DFT results

Task: estimate the r2SCAN result for Ca6MoWO12 (R-3, No. 148) (+3% uniaxial strain along [11-20], other dimensions held).
Answer: calculated band gap 3.04 eV

Task: estimate the BEEF-vdW result for CsHgN3O6 (R3).
Answer: volume 17.4 Å³ per atom

Task: estimate the PBEsol result for Mn3PtPdNi7 (Pmmm, No. 47) (at 1.5 GPa).
Answer: net magnetic moment 1.19 μB per atom

Q: What does PBEsol give for MgTaPd2 (Cmmm, No. 65)?
A: The formation energy is -0.43 eV per atom.

Task: estimate the HISS result for RhAg7 (Fm-3m, No. 225).
Answer: density of states within about 0.4 eV of the Fermi level 0.276 states/eV per atom

Task: estimate the LDA result for C5FeO5 (C2/c, No. 15) (at 4 GPa) (remark: doubtful).
Answer: hole mass (harmonic mean over directions) 5.277 m_e

Q: What does TASK give for Mg5Se4Te (I4/m, No. 87) (remark: doubtful)?
A: The mean electron effective mass is 0.33 electron masses.

Q: What does vdW-DF3-opt2 give for RbLiHgSe2 (I-4m2, No. 119)?
A: The mean electron effective mass is 0.11 electron masses.